When CaInGa2 in Cmcm is calculated with DFT-HSE06 (remark: doubtful: it includes the strain energy of another functional's geometry), the ΔH_f is -0.35 eV per atom.
We ran PET-MAD-S 1.6 (machine-learned potential) on Ag5Al in P4/mmm (at 3 GPa) (remark: without LO-TO splitting) and found that its maximum zone-center phonon frequency (no LO-TO splitting) is 262 1/cm.